Simulation summary

Crystal	System	Functional	Remark	Normal kinetic energy of HF at 136.3 fs [eV]	Normal kinetic energy of HF at 163.3 fs [eV]	Normal kinetic energy of HF at 191.8 fs [eV]
bare p(2×2) buckled-dimer (100) surface of germanium modified by adding 6.3 HF per square nanometer	recoil ejection of HF from the surface, single trajectory, 1.415 eV kick to the whole HF along the outward normal, not covalently bound, F topmost, 1.28 nm² surface cell at 0 K	r2SCAN molecular dynamics	may be off, as the trajectory didn't conserve energy well	0.38	0.33	0.29